Simulation summary

Task: estimate the DFT-HSE06 result for a (110)-oriented surface of Ta₃V₂C₅ (I4/mmm) (6.5 Å thin film).
Answer: work function φ 3.61 eV

Task: estimate the optB86b-vdW result for a (001)-oriented surface of TiSi2-type RuAl₂ (11.0 Å thin film).
Answer: work function φ 4.69 eV

Task: estimate the DFT-r2SCAN result for a (010)-oriented surface of HfPtSi (P2₁/m) (5.8 Å thin film).
Answer: work function φ 4.50 eV

Task: estimate the mBEEF result for a (001)-oriented surface of ScZnIn₂ (Cmcm) (5.0 Å thin film).
Answer: work function φ 3.96 eV

Q: What does DFT-HSE06 give for a (100)-cut slab of TaRuRhGe (approx. thickness 8 Å, Pt instead of the outermost Rh)?
A: The work function φ is 4.90 eV.

Q: What does vdW-DF-cx give for a (110)-oriented surface of Heusler ScPd₂Al (Fm3̄m) (4.5 Å thin film)?
A: The work function φ is 3.41 eV.

Task: estimate the DFT-PBEsol result for a (100)-oriented surface of LaIr₂B₂C (I4/mmm) (3.8 Å thin film).
Answer: work function φ 4.29 eV

Task: estimate the HSEsol result for a (101)-oriented surface of Mn₃Ni₂ (P4/mmm) (10.8 Å thin film).
Answer: work function φ 3.56 eV

Task: estimate the r²SCAN+SOC result for the (110) surface of Ca5Au4Ge (P4/mmm) (5.0 Å film).
Answer: work function φ 2.62 eV

Q: What does DFT-PBEsol give for the (110) surface of AuInSb (F-43m) (11.8 Å film)?
A: The work function φ is 4.39 eV.

Q: What does DFT-HSE06 give for a (110)-oriented surface of NbRu₅Si₄ (P4/mmm) (8.2 Å thin film)?
A: The work function φ is 4.83 eV.

Q: What does DFT-r2SCAN give for a (112̄0)-oriented surface of Zr₄Sn₂CN (P3̄m1) (5.0 Å thin film)?
A: The work function φ is 3.21 eV.